Relaxed structures from a DFT study of Cu on In's site in InP (F-43m)

They can include metastable forms and reference structures, such as a clean host or a free molecule. Learned potentials proposed many of the starting structures, and made any amorphous part.

A periodic cell (CuIn107P108, charge -2), relaxed in HSE06:
216
Lattice="0 0 17.7201 0 17.7203 0 -17.7203 0 0" pbc="T T T"
In -11.818 -0.001 0.004
In -5.902 0 0.004
In 0 0 0.006
In -14.769 2.967 0.002
In -8.859 2.958 0.004
In -2.938 2.973 0.016
In -11.827 5.909 0.002
In -5.887 5.922 0.016
In -8.86 8.86 0.006
In -11.833 11.798 0.016
In -5.891 11.811 0.003
In -14.782 14.747 0.016
In -8.86 14.762 0.004
In -2.95 14.752 0.003
In -17.667 5.974 0.067
In -14.834 8.807 0.067
In -2.884 8.912 0.07
In -0.052 11.744 0.07
P -16.245 1.483 1.478
P -10.34 1.48 1.479
P -4.426 1.48 1.477
P -13.305 4.445 1.485
P -7.38 4.434 1.477
P -1.474 4.453 1.48
P -10.342 7.385 1.478
P -4.407 7.386 1.48
P -13.313 10.334 1.48
P -7.378 10.335 1.479
P -16.246 13.267 1.48
P -10.34 13.286 1.477
P -4.414 13.274 1.487
P -13.294 16.24 1.477
P -7.38 16.24 1.479
P -1.474 16.238 1.479
P -16.366 7.506 1.596
P -1.352 10.213 1.601
In -11.827 2.967 2.948
In -14.836 5.976 2.898
In -2.884 11.744 2.901
In -5.893 14.754 2.949
In -14.773 0 2.953
In -8.86 0 2.953
In -2.947 0 2.953
In -5.894 2.966 2.958
In 0 2.98 2.953
In -8.86 5.913 2.953
In -2.886 5.974 3.007
Cu -17.719 8.859 2.955
In -11.84 8.861 2.953
In -5.88 8.86 2.954
In -14.834 11.747 3.007
In -8.86 11.808 2.953
In 0 14.741 2.954
In -11.826 14.755 2.958
P -1.358 7.506 4.308
P -16.366 10.219 4.308
P -13.295 1.482 4.43
P -7.381 1.48 4.428
P -1.475 1.483 4.428
P -10.342 4.435 4.43
P -4.416 4.444 4.421
P -16.248 4.455 4.425
P -13.315 7.388 4.425
P -7.378 7.385 4.428
P -10.342 10.336 4.428
P -4.407 10.333 4.427
P -13.304 13.277 4.421
P -7.379 13.286 4.43
P -1.473 13.267 4.427
P -16.245 16.239 4.428
P -10.339 16.241 4.428
P -4.426 16.24 4.43
In -0.055 5.976 5.838
In -2.886 8.807 5.84
In -14.836 8.915 5.838
In -17.667 11.747 5.84
In -11.819 0.002 5.902
In -5.902 -0.001 5.902
In 0 0 5.901
In -14.784 2.975 5.89
In -8.862 2.959 5.902
In -2.952 2.967 5.905
In -11.835 5.924 5.89
In -5.893 5.909 5.905
In -8.86 8.861 5.901
In -11.827 11.812 5.905
In -5.887 11.798 5.891
In -2.938 14.747 5.891
In -14.769 14.754 5.905
In -8.859 14.763 5.902
P -16.244 1.482 7.379
P -10.338 1.478 7.382
P -4.428 1.478 7.382
P -13.295 4.435 7.379
P -7.383 4.432 7.381
P -1.468 4.445 7.368
P -16.248 7.388 7.359
P -10.342 7.384 7.379
P -4.416 7.393 7.369
P -13.305 10.329 7.368
P -7.38 10.337 7.379
P -1.474 10.334 7.36
P -16.253 13.277 7.369
P -10.338 13.289 7.381
P -4.427 13.287 7.38
P -13.292 16.243 7.381
P -7.382 16.243 7.382
P -1.477 16.24 7.38
In -0.005 2.967 8.847
In -14.784 5.924 8.839
In -2.952 5.909 8.846
In -11.827 8.866 8.847
In -5.894 8.856 8.848
In 0 8.861 8.834
In -14.769 11.812 8.846
In -2.938 11.798 8.84
In -17.716 14.755 8.848
In -14.772 0.002 8.855
In -8.86 0 8.857
In -2.949 -0.001 8.856
In -11.82 2.96 8.854
In -5.905 2.956 8.857
In -8.862 5.912 8.855
In -8.859 11.81 8.856
In -11.816 14.765 8.857
In -5.901 14.762 8.855
P -13.292 1.478 10.335
P -7.383 1.477 10.337
P -1.474 1.48 10.334
P -16.244 4.435 10.332
P -10.338 4.432 10.335
P -4.428 4.432 10.336
P -13.295 7.384 10.332
P -7.381 7.386 10.334
P -1.475 7.385 10.331
P -16.245 10.336 10.331
P -10.34 10.335 10.334
P -4.426 10.337 10.333
P -13.292 13.289 10.336
P -7.382 13.289 10.336
P -1.477 13.286 10.333
P -16.246 16.241 10.334
P -10.337 16.244 10.337
P -4.428 16.242 10.336
In -11.817 0 11.813
In -5.904 0 11.814
In -0.001 0 11.814
In -14.772 2.959 11.812
In -8.86 2.957 11.813
In -2.95 2.958 11.814
In -11.819 5.912 11.812
In -5.902 5.911 11.814
In 0 5.913 11.813
In -14.773 8.861 11.813
In -8.86 8.861 11.814
In -2.947 8.86 11.814
In -11.818 11.81 11.814
In -5.902 11.809 11.813
In 0 11.808 11.814
In -14.771 14.763 11.814
In -8.86 14.764 11.814
In -2.949 14.762 11.813
P -16.246 1.48 13.293
P -10.337 1.477 13.29
P -4.428 1.477 13.291
P -13.292 4.432 13.291
P -7.382 4.432 13.291
P -1.477 4.434 13.294
P -16.245 7.385 13.295
P -10.34 7.386 13.293
P -4.426 7.383 13.294
P -13.294 10.337 13.294
P -7.38 10.334 13.294
P -1.474 10.335 13.296
P -16.243 13.286 13.294
P -10.337 13.289 13.291
P -4.427 13.287 13.292
P -13.292 16.243 13.291
P -7.383 16.243 13.291
P -1.474 16.24 13.294
In -14.771 -0.001 14.771
In -8.86 0 14.77
In -2.949 0 14.772
In -17.716 2.966 14.779
In -11.816 2.956 14.769
In -5.901 2.959 14.772
In -14.769 5.909 14.78
In -8.859 5.911 14.771
In -2.938 5.922 14.787
In -11.826 8.856 14.779
In -5.893 8.865 14.78
In 0 8.86 14.793
In -14.782 11.798 14.787
In -8.86 11.809 14.772
In -2.95 11.811 14.782
In -11.819 14.762 14.772
In -5.904 14.764 14.77
In -0.004 14.754 14.78
P -13.292 1.478 16.245
P -7.382 1.477 16.245
P -1.477 1.48 16.248
P -10.338 4.432 16.245
P -4.427 4.433 16.247
P -7.379 7.383 16.248
P -10.34 10.337 16.248
P -13.293 13.287 16.247
P -7.381 13.287 16.246
P -16.243 16.24 16.248
P -10.337 16.242 16.245
P -4.427 16.242 16.246
P -16.253 4.444 16.257
P -13.304 7.393 16.257
P -1.473 7.386 16.267
P -16.246 10.333 16.267
P -4.414 10.326 16.26
P -1.466 13.274 16.26

A periodic cell (CuIn107P108, charge -1, net moment 1 μB), relaxed in HSE06:
216
Lattice="0 0 17.7201 0 17.7203 0 -17.7203 0 0" pbc="T T T"
In -11.789 0.001 -0.002
In -14.768 2.945 0.001
In -3.046 2.883 0.039
In -5.911 5.894 0.003
In -0.021 5.884 0.005
In -14.766 8.862 0
In -8.858 8.859 -0.001
In -2.956 8.858 0.001
In -11.79 11.839 0
In -5.904 11.821 0
In -14.767 14.774 0
In -0.026 17.715 0.006
P -4.58 1.359 1.415
P -7.215 16.35 1.366
P -16.252 1.473 1.474
P -10.309 1.482 1.462
P -13.286 4.423 1.475
P -7.383 4.42 1.478
P -1.512 4.399 1.468
P -16.248 7.374 1.472
P -10.337 7.382 1.476
P -4.431 7.381 1.477
P -7.382 10.337 1.475
P -1.474 10.335 1.476
P -13.28 10.35 1.47
P -16.248 13.297 1.476
P -10.292 13.331 1.457
P -4.423 13.287 1.477
P -13.283 16.249 1.471
P -1.507 16.245 1.476
In -14.767 0 2.946
In -8.77 0.003 2.882
In -3.014 0.035 2.911
In -11.794 2.943 2.94
In -5.874 2.928 2.923
In -14.765 5.901 2.949
In -8.853 5.898 2.944
In -11.811 8.865 2.948
In -14.763 11.824 2.947
In -8.852 11.829 2.945
In -2.954 11.816 2.95
In -11.79 14.779 2.941
In -5.902 14.807 2.913
In -0.019 14.779 2.941
In -0.015 2.949 2.951
In -2.954 5.899 2.953
In -17.717 8.859 2.951
In -5.906 8.859 2.951
P -13.284 1.476 4.421
P -7.373 1.487 4.429
P -1.494 1.469 4.417
P -16.246 4.426 4.425
P -10.335 4.43 4.428
P -4.433 4.428 4.429
P -13.29 7.385 4.425
P -7.385 7.383 4.428
P -1.474 7.382 4.428
P -16.238 10.341 4.426
P -10.332 10.346 4.422
P -4.428 10.336 4.43
P -13.278 13.302 4.419
P -7.37 13.311 4.409
P -1.476 13.29 4.43
P -16.248 16.245 4.423
P -4.423 16.244 4.432
P -10.291 16.264 4.388
In -11.789 0 5.881
In -5.904 0 5.898
In -0.011 0.002 5.895
In -14.766 2.949 5.901
In -8.856 2.95 5.901
In -2.953 2.952 5.9
In -11.812 5.905 5.902
In -5.907 5.903 5.903
In 0 5.903 5.906
In -14.765 8.861 5.904
In -8.858 8.865 5.901
In -2.953 8.858 5.907
In -17.718 11.817 5.904
In -11.81 11.82 5.9
In -5.905 11.826 5.894
In -14.763 14.773 5.897
In -8.852 14.776 5.891
In -2.954 14.771 5.904
P -16.247 1.474 7.379
P -10.336 1.477 7.382
P -4.429 1.477 7.384
P -13.292 4.429 7.381
P -7.384 4.43 7.384
P -1.476 4.427 7.385
P -16.243 7.384 7.382
P -10.337 7.386 7.38
P -4.43 7.381 7.385
P -13.288 10.341 7.379
P -7.381 10.344 7.376
P -1.474 10.338 7.383
P -16.238 13.295 7.38
P -10.332 13.299 7.374
P -4.428 13.291 7.384
P -7.382 16.246 7.383
P -1.474 16.244 7.385
P -13.28 16.251 7.37
In -14.766 0 8.858
In -8.858 0.001 8.861
In -2.956 -0.001 8.862
In -5.908 2.95 8.862
In -0.003 2.948 8.864
In -11.817 2.95 8.86
In -14.769 5.904 8.861
In -8.861 5.907 8.859
In -2.956 5.901 8.864
In -11.813 8.862 8.858
In -5.908 8.863 8.858
In -0.001 8.859 8.862
In -14.765 11.817 8.859
In -8.858 11.82 8.855
In -2.953 11.814 8.862
In -17.717 14.77 8.862
In -11.811 14.773 8.856
In -5.906 14.769 8.861
P -13.292 1.474 10.343
P -7.385 1.476 10.34
P -1.482 1.475 10.344
P -16.246 4.427 10.34
P -10.34 4.43 10.335
P -4.431 4.425 10.343
P -13.292 7.384 10.336
P -7.383 7.383 10.337
P -1.477 7.381 10.34
P -16.243 10.338 10.337
P -10.337 10.341 10.334
P -4.43 10.336 10.339
P -13.29 13.295 10.335
P -7.385 13.292 10.338
P -1.475 13.293 10.338
P -16.249 16.249 10.347
P -10.337 16.244 10.338
P -4.431 16.244 10.34
In -11.804 0.004 11.825
In -14.774 2.947 11.822
In -2.968 2.939 11.832
In -8.863 2.954 11.82
In -11.817 5.904 11.816
In -5.912 5.898 11.822
In -0.006 5.9 11.821
In -14.769 8.859 11.816
In -8.861 8.861 11.813
In -2.956 8.857 11.819
In -11.812 11.818 11.815
In -5.907 11.818 11.818
In 0 11.815 11.817
In -14.765 14.772 11.819
In -8.853 14.776 11.822
In -2.955 14.768 11.822
In -5.911 17.717 11.826
In -0.022 17.715 11.837
P -16.255 1.474 13.302
P -10.323 1.471 13.301
P -4.447 1.473 13.31
P -13.293 4.426 13.294
P -7.384 4.422 13.298
P -1.484 4.423 13.297
P -16.246 7.38 13.293
P -10.34 7.385 13.29
P -4.431 7.377 13.295
P -13.293 10.34 13.291
P -7.384 10.336 13.29
P -1.476 10.335 13.293
P -16.247 13.296 13.295
P -10.336 13.292 13.29
P -4.433 13.292 13.293
P -13.286 16.245 13.297
P -7.384 16.243 13.3
P -1.514 16.253 13.324
In -14.768 -0.001 14.775
In -8.794 0.05 14.811
In -5.959 2.908 14.813
In -0.031 2.934 14.786
In -11.801 2.952 14.768
In -14.774 5.898 14.773
In -8.863 5.901 14.766
In -2.968 5.889 14.781
In -11.817 8.86 14.769
In -5.908 8.858 14.77
In -0.003 8.857 14.772
In -14.766 11.82 14.771
In -8.856 11.818 14.77
In -2.954 11.82 14.768
In -11.794 14.78 14.777
In -5.877 14.796 14.793
In -0.016 14.77 14.772
In -3.048 17.683 14.84
P -13.284 1.475 16.245
P -16.255 4.418 16.247
P -10.323 4.419 16.249
P -4.446 4.411 16.248
P -13.292 7.378 16.246
P -7.385 7.38 16.244
P -1.481 7.376 16.245
P -16.247 10.341 16.246
P -10.337 10.338 16.243
P -4.429 10.336 16.243
P -13.284 13.299 16.244
P -7.374 13.289 16.233
P -16.252 16.246 16.247
P -10.309 16.257 16.238
P -7.272 1.371 16.349
P -1.519 1.462 16.259
P -1.494 13.303 16.252
P -4.583 16.303 16.363
Cu -5.884 0.01 17.71
In -8.794 2.91 17.67
In -11.804 5.895 17.716
In -0.011 11.826 17.718
In -8.772 14.835 17.717
In -3.014 14.809 17.687

A periodic cell (CuIn107P108, net moment 2 μB), relaxed in HSE06:
216
Lattice="0 0 17.7201 0 17.7203 0 -17.7203 0 0" pbc="T T T"
In -5.899 0.001 -0.001
In -14.829 2.893 0.001
In -8.859 2.949 -0.001
In -11.833 5.887 -0.002
In -0.001 5.898 -0.001
In -14.769 8.859 0.002
In -8.862 8.862 -0.001
In -2.949 8.859 -0.001
In -17.714 11.819 0.006
In -11.824 11.824 0.004
In -5.887 11.833 -0.002
In -14.802 14.803 0.001
In -8.859 14.769 0.002
In -2.894 14.83 0.001
In -11.818 17.714 0.006
P -16.346 1.32 1.372
P -1.322 16.348 1.372
P -10.337 1.475 1.476
P -4.413 1.478 1.462
P -13.325 4.394 1.467
P -7.379 4.426 1.474
P -1.478 4.412 1.461
P -16.246 7.38 1.475
P -10.345 7.372 1.472
P -4.426 7.379 1.474
P -13.29 10.334 1.478
P -7.372 10.345 1.472
P -1.474 10.337 1.476
P -16.236 13.288 1.484
P -10.334 13.29 1.478
P -4.395 13.325 1.467
P -13.287 16.236 1.484
P -7.38 16.246 1.475
In -14.802 -0.001 2.917
In -2.894 -0.001 2.89
In -11.824 2.945 2.948
In -5.895 2.947 2.943
In 0.001 2.892 2.889
In -14.774 5.894 2.946
In -8.86 5.902 2.949
In -2.947 5.895 2.943
In -5.901 8.86 2.949
In -2.945 11.825 2.948
In -5.894 14.774 2.947
In 0.001 14.804 2.916
In -8.859 -0.002 2.951
In -11.814 8.855 2.951
In 0.002 8.859 2.951
In -14.764 11.812 2.956
In -8.855 11.814 2.951
In -11.812 14.764 2.956
P -13.308 1.466 4.412
P -7.377 1.476 4.424
P -1.47 1.469 4.423
P -16.254 4.394 4.395
P -10.342 4.425 4.424
P -4.427 4.427 4.426
P -13.295 7.375 4.425
P -7.383 7.383 4.425
P -1.475 7.377 4.423
P -16.242 10.334 4.43
P -10.335 10.335 4.428
P -4.424 10.342 4.424
P -13.286 13.286 4.434
P -7.375 13.295 4.426
P -1.465 13.309 4.411
P -16.236 16.237 4.432
P -10.334 16.243 4.431
P -4.395 16.253 4.395
In -5.886 0.002 5.887
In -14.772 2.945 5.895
In -8.861 2.949 5.901
In -2.949 2.949 5.898
In -11.816 5.902 5.904
In -5.905 5.906 5.902
In -0.001 5.886 5.886
In -14.769 8.855 5.906
In -8.859 8.859 5.905
In -2.949 8.861 5.901
In -17.717 11.825 5.895
In -11.811 11.811 5.909
In -5.902 11.816 5.904
In -14.764 14.765 5.908
In -8.855 14.769 5.906
In -2.945 14.772 5.896
In -17.714 17.714 5.901
In -11.824 17.717 5.896
P -16.244 1.475 7.383
P -10.343 1.473 7.377
P -4.425 1.475 7.38
P -13.297 4.424 7.378
P -7.385 4.429 7.379
P -1.475 4.425 7.38
P -16.248 7.372 7.375
P -10.339 7.382 7.381
P -4.429 7.385 7.379
P -13.292 10.335 7.385
P -7.382 10.339 7.381
P -1.473 10.344 7.377
P -16.242 13.29 7.386
P -10.335 13.292 7.385
P -4.424 13.296 7.378
P -13.29 16.243 7.386
P -7.372 16.248 7.376
P -1.474 16.244 7.383
In -14.769 -0.002 8.861
In -8.862 0.001 8.858
In -2.949 0.001 8.861
In -11.819 2.949 8.859
In -0.001 2.949 8.861
In -5.907 2.952 8.856
In -14.772 5.901 8.86
In -8.862 5.906 8.858
In -2.952 5.907 8.856
In -11.816 8.859 8.861
In -5.906 8.862 8.858
In -0.001 8.862 8.858
In -14.769 11.814 8.865
In -8.859 11.815 8.861
In -2.949 11.819 8.859
In -11.814 14.769 8.865
In -5.901 14.772 8.86
In 0.002 14.769 8.861
P -13.297 1.476 10.343
P -7.383 1.475 10.337
P -1.477 1.478 10.34
P -16.246 4.426 10.341
P -10.342 4.429 10.335
P -4.432 4.432 10.332
P -13.295 7.383 10.337
P -7.386 7.386 10.334
P -1.475 7.383 10.337
P -16.248 10.345 10.348
P -10.339 10.339 10.338
P -4.429 10.342 10.335
P -13.295 13.295 10.345
P -7.383 13.295 10.337
P -1.475 13.297 10.343
P -16.246 16.246 10.34
P -10.345 16.248 10.348
P -4.426 16.246 10.341
In -11.833 0.002 11.834
In -5.9 0.004 11.82
In -0.001 0.001 11.822
In -14.777 2.947 11.826
In -8.864 2.952 11.812
In -2.957 2.957 11.815
In -11.818 5.906 11.814
In -5.908 5.908 11.812
In -0.004 5.9 11.82
In -14.772 8.86 11.819
In -8.862 8.862 11.814
In -2.952 8.864 11.813
In -11.816 11.816 11.818
In -5.905 11.818 11.814
In -0.001 11.834 11.834
In -14.774 14.774 11.826
In -8.86 14.772 11.819
In -2.947 14.777 11.826
P -16.259 1.478 13.308
P -10.34 1.475 13.295
P -4.424 1.479 13.296
P -13.295 4.427 13.293
P -7.389 4.432 13.288
P -1.479 4.423 13.297
P -16.246 7.379 13.294
P -10.342 7.385 13.291
P -4.432 7.388 13.288
P -13.297 10.342 13.296
P -7.385 10.342 13.291
P -1.475 10.341 13.295
P -16.254 13.326 13.326
P -10.342 13.296 13.295
P -4.427 13.294 13.293
P -7.379 16.246 13.294
P -13.325 16.254 13.326
P -1.478 16.259 13.308
In -14.829 -0.001 14.827
In -8.859 0.001 14.771
In -2.917 0.05 14.804
In -11.821 2.95 14.77
In -0.05 2.916 14.804
In -5.905 2.957 14.763
In -14.777 5.895 14.773
In -8.864 5.908 14.768
In -2.957 5.905 14.763
In -11.819 8.861 14.771
In -5.907 8.864 14.768
In -0.001 8.859 14.771
In -14.772 11.825 14.775
In -8.861 11.819 14.771
In -2.949 11.822 14.771
In -11.824 14.772 14.775
In -5.895 14.777 14.773
In 0.001 14.831 14.828
P -7.38 1.478 16.242
P -16.259 4.412 16.242
P -10.34 4.426 16.245
P -4.424 4.424 16.241
P -13.297 7.377 16.245
P -7.383 7.383 16.245
P -1.478 7.38 16.242
P -16.244 10.337 16.245
P -10.343 10.343 16.247
P -4.425 10.34 16.245
P -7.377 13.297 16.244
P -10.337 16.244 16.245
P -4.413 16.259 16.242
P -1.378 1.376 16.345
P -13.296 1.469 16.251
P -13.308 13.308 16.254
P -1.47 13.297 16.251
P -16.346 16.348 16.401
Cu -0.033 0.035 17.685
In -2.918 2.917 17.67
In -5.9 5.9 17.716

A periodic cell (CuIn107P108, charge -1, net moment 1 μB), relaxed in HSE06:
216
Lattice="0 0 17.7201 0 17.7203 0 -17.7203 0 0" pbc="T T T"
In -11.821 0 0.002
Cu -0.011 0.01 0.022
In -14.796 2.928 0.029
In -8.858 2.951 -0.002
In -11.818 5.903 -0.001
In -14.769 8.86 0
In -8.863 8.863 -0.001
In -2.95 8.859 -0.002
In -11.826 11.826 0.002
In -5.903 11.818 0
In 0 11.822 0.002
In -14.806 14.807 0.004
In -8.859 14.769 0
In -2.929 14.797 0.033
P -16.303 1.357 1.322
P -1.361 16.306 1.326
P -10.336 1.478 1.477
P -4.412 1.473 1.461
P -13.292 4.428 1.473
P -7.378 4.426 1.475
P -1.473 4.411 1.459
P -16.244 7.381 1.475
P -10.336 7.381 1.476
P -4.425 7.378 1.475
P -13.291 10.336 1.478
P -7.382 10.336 1.476
P -1.477 10.337 1.477
P -16.244 13.289 1.483
P -10.336 13.291 1.478
P -4.429 13.292 1.474
P -13.286 16.243 1.483
P -7.381 16.244 1.476
In -14.809 0.032 2.892
In -17.684 2.88 2.858
In -5.89 2.94 2.939
In -2.939 5.889 2.939
In -0.036 14.81 2.892
In -2.884 17.681 2.861
In -8.859 -0.001 2.951
In -11.82 2.952 2.952
In -14.768 5.898 2.951
In -8.857 5.902 2.95
In -11.815 8.858 2.953
In -5.902 8.857 2.95
In 0.001 8.859 2.95
In -14.772 11.817 2.952
In -8.858 11.814 2.953
In -2.953 11.82 2.953
In -11.815 14.771 2.952
In -5.9 14.767 2.952
P -13.304 1.468 4.411
P -7.376 1.475 4.425
P -1.463 1.461 4.388
P -16.253 4.396 4.391
P -10.336 4.428 4.43
P -4.424 4.424 4.422
P -13.293 7.382 4.431
P -7.381 7.381 4.429
P -1.475 7.376 4.425
P -16.244 10.336 4.432
P -10.338 10.337 4.432
P -4.428 10.335 4.43
P -13.29 13.29 4.431
P -7.383 13.292 4.432
P -1.469 13.303 4.413
P -16.245 16.244 4.399
P -10.335 16.244 4.432
P -4.4 16.252 4.395
In -11.826 0.002 5.895
In -14.771 2.948 5.89
In -8.857 2.948 5.904
In -2.934 2.934 5.876
In -17.715 5.883 5.884
In -11.815 5.903 5.906
In -5.9 5.9 5.9
In -14.77 8.859 5.909
In -8.859 8.859 5.905
In -2.948 8.857 5.904
In -11.817 11.817 5.908
In -5.903 11.815 5.907
In -0.003 11.826 5.896
In -14.78 14.779 5.887
In -8.859 14.77 5.91
In -2.949 14.77 5.891
In -17.715 17.715 5.88
In -5.885 17.715 5.885
P -16.247 1.473 7.374
P -10.342 1.474 7.38
P -4.418 1.474 7.371
P -13.297 4.426 7.379
P -7.38 4.427 7.381
P -1.474 4.418 7.371
P -16.249 7.374 7.377
P -10.338 7.384 7.384
P -4.427 7.38 7.381
P -13.295 10.341 7.388
P -7.384 10.338 7.384
P -1.474 10.342 7.38
P -16.245 13.298 7.379
P -10.341 13.295 7.389
P -4.426 13.296 7.38
P -13.298 16.245 7.379
P -7.374 16.249 7.379
P -1.473 16.247 7.374
In -14.774 0.001 8.859
In -8.862 0 8.86
In -2.945 0 8.859
In -11.82 2.949 8.86
In -5.898 2.948 8.853
In 0 2.945 8.859
In -14.772 5.901 8.861
In -8.86 5.905 8.858
In -2.947 5.898 8.853
In -11.817 8.862 8.861
In -5.904 8.86 8.858
In 0 8.862 8.86
In -14.774 11.824 8.863
In -8.861 11.817 8.861
In -2.949 11.82 8.861
In -11.824 14.774 8.863
In -5.901 14.772 8.862
In -0.001 14.775 8.859
P -13.3 1.477 10.342
P -7.378 1.474 10.335
P -1.475 1.475 10.343
P -16.246 4.424 10.34
P -10.34 4.43 10.334
P -4.426 4.426 10.334
P -13.296 7.385 10.337
P -7.384 7.385 10.335
P -1.474 7.378 10.335
P -10.341 10.341 10.339
P -4.429 10.34 10.334
P -16.251 10.351 10.347
P -13.302 13.302 10.349
P -7.385 13.295 10.337
P -1.477 13.3 10.343
P -16.249 16.249 10.344
P -4.423 16.246 10.341
P -10.351 16.251 10.346
In -11.839 0.001 11.836
In -5.895 0.004 11.823
In -0.001 0.002 11.838
In -14.781 2.944 11.832
In -8.86 2.951 11.809
In -2.952 2.952 11.825
In -11.818 5.906 11.814
In -5.904 5.905 11.81
In -0.004 5.896 11.823
In -14.773 8.865 11.816
In -8.862 8.862 11.813
In -2.951 8.861 11.81
In -11.82 11.82 11.816
In -5.905 11.819 11.814
In 0 11.84 11.838
In -14.78 14.78 11.837
In -8.865 14.773 11.816
In -2.943 14.781 11.833
P -16.257 1.482 13.318
P -10.338 1.477 13.289
P -4.419 1.471 13.304
P -13.292 4.43 13.291
P -7.385 4.431 13.286
P -1.471 4.419 13.304
P -16.245 7.383 13.289
P -10.341 7.387 13.29
P -4.43 7.385 13.286
P -13.299 10.347 13.294
P -7.386 10.341 13.29
P -1.477 10.339 13.29
P -16.264 13.333 13.336
P -10.346 13.299 13.294
P -4.43 13.293 13.291
P -7.382 16.245 13.289
P -13.33 16.264 13.334
P -1.482 16.259 13.319
In -8.859 0.001 14.768
In -2.91 0.05 14.833
In -0.05 2.909 14.832
In -11.818 2.951 14.77
In -5.901 2.955 14.763
In -14.777 5.898 14.773
In -8.861 5.908 14.765
In -2.954 5.901 14.763
In -11.82 8.865 14.768
In -5.907 8.861 14.766
In -0.001 8.859 14.768
In -14.776 11.83 14.775
In -8.865 11.82 14.768
In -2.95 11.82 14.771
In -11.829 14.776 14.774
In -5.898 14.777 14.774
In -14.834 0.003 14.854
In -0.002 14.839 14.857
P -7.381 1.477 16.242
P -16.243 4.421 16.242
P -10.336 4.431 16.242
P -4.423 4.423 16.243
P -13.292 7.383 16.241
P -7.383 7.384 16.244
P -1.477 7.381 16.242
P -16.246 10.338 16.245
P -10.344 10.344 16.245
P -4.43 10.337 16.242
P -7.383 13.292 16.242
P -10.337 16.246 16.244
P -4.421 16.243 16.244
P -13.288 1.488 16.252
P -13.311 13.311 16.256
P -1.487 13.292 16.254
P -1.372 1.373 16.355
P -16.349 16.356 16.413
In -2.909 2.908 17.668
In -17.717 5.894 17.715
In -5.899 5.899 17.715
In -5.895 17.717 17.716
